Calculated properties

Ca2MgSnS4 in #123 by vdW-DF-cx → volume 21.9 Å³ per atom
SrCuF5 in C2/c by DFT-r2SCAN → density 3.83 g/cm³, energy above competing phases 12 meV/atom, cohesive energy 4.20 eV/atom
TiClF3 in #87 by r²SCAN+rVV10 → formation energy -3.21 eV per atom
Ag2HgSI2 in #36 by DFT-HSE06 → theoretical least direct gap 2.44 eV
K2PbSnTe4 in #121 by DFT-HSE06 → theoretical band gap 0.98 eV
Ho5Th3S6 in #166 by DFT-r2SCAN (remark: 4f moments left out) → net magnetic moment 0.00 μB per atom
MnNbO4 in I41md by DFT-r2SCAN → volume 11.1 Å³ per atom
KReO4 in #63 by r²SCAN+rVV10 → formation energy -2.01 eV per atom [lab value: KReO4 (I41/a): formation enthalpy = -264.02 kcal/mol (298 K)]
Tc2RuPd in #194 by DFT-r2SCAN → theoretical band gap 0.00 eV
V2Pt in #63 by DFT-PBE → largest atomic moment 1.11 μB, magnetisation 0.00 T, size of the spin polarisation at Fermi level 0.0 %, lead of parallel spins over the best other order -46 meV per magnetic atom
Cu2Fe(CN)4 in #12 by DFT-r2SCAN → net magnetic moment 0.00 μB per atom
AlCrO2(OH)2 in #26 by DFT-PBE → volume 7.9 Å³ per atom
OH2I2 in C2/m, no spin by r²SCAN+D4 → density 3.62 g/cm³
Be2B2O5 in #41 by DFT-r2SCAN → formation energy -2.69 eV per atom
Mn2FeO6 in #1, element: Fe by PBEsol+U+V → mean U by linear response 7.70 eV, mean V to the ligands by linear response 1.57 eV, d share of the valence-band top by PBEsol+U+V 9 %
LaBN2 in #167 by r²SCANh → net magnetic moment 0.00 μB per atom
LuAlSi in #63 by DFT-PBE → shear modulus 65 GPa, Young's modulus 158 GPa
CrBO3 in #62 by r²SCAN+U → energy above competing phases 53 meV/atom
alpha-GeS by rev-vdW-DF2 → formation energy -0.33 eV per atom [lab value: formation enthalpy = -69 kJ/mol, or -0.358 eV/atom (298 K)]
CoCrS2 in #160 by r²SCAN+rVV10 → volume 15.8 Å³ per atom
LaIr2PtIn4 in P4/mmm by DFT-r2SCAN → volume 22.1 Å³ per atom
Pb2PtI6 in #14 by DFT-r2SCAN → density 6.09 g/cm³, energy above competing phases 33 meV/atom, cohesive energy 2.64 eV/atom
Cs3VI2Br3 in #63 by r²SCAN+U → formation energy -1.64 eV per atom
MnGa2S4 in #33 by DFT-r2SCAN → largest atomic moment 4.21 μB, magnetisation 0.00 T, lead of parallel spins over the best other order -7 meV per magnetic atom
LaMoO3 in Pnma, element: Mo by PBEsol+U+V → mean U by linear response 4.52 eV, mean V to the ligands by linear response 0.84 eV, d share of the valence-band top by PBEsol+U+V 51 %
Sr3Mn2Al2As2O5 in I4/mmm by DFT-r2SCAN → net magnetic moment 0.00 μB per atom
D019 Co3Pt in #194, transition: Curie by PBE linear response → Curie-Weiss temperature by linear response 1920 K
Ni10Cu3Al7 in #166 by DFT-PBE → theoretical band gap 0.00 eV
MgZr(BO3)2 in #148 by DFT-PBE → volume 10.2 Å³ per atom
Cs3Gd2O5 in #6 by DFT-r2SCAN → largest atomic moment 6.87 μB, magnetisation 0.00 T, lead of parallel spins over the best other order -4 meV per magnetic atom
RbVF3 in #194 by DFT-HSE06 → theoretical band gap 3.48 eV
MoB in I41/amd by DFT-r2SCAN → net magnetic moment 0.00 μB per atom